Computed values

GaPdY in Pnma | r2SCAN meta-GGA (remark: without LO-TO splitting) | top zone-centre optical mode: 208 cm⁻¹
2H-LaBr2, for T = 300 K | r2SCAN+rVV10 | median group velocity v_g of the heat carriers in the most thermally resistive direction: 0.82 km/s | median lifetime of phonons carrying heat along the worst-conducting direction: 30 ps
KMnP4O12 in C2/m | HSE06 hybrid DFT | ion-clamped dielectric constant: 2.41 | refraction index: 1.55 | optical birefringence: 0.046 | sub-bandgap reflectance: 0.047 | electronic contribution to the polarizability: 20.1 Å³ per formula unit
GeP in R3m, for T = 300 K | r2SCAN+rVV10 | v_median of heat carriers along the axis of largest κ: 2.5 km/s | τ_median of heat carriers along the axis of largest κ: 52 ps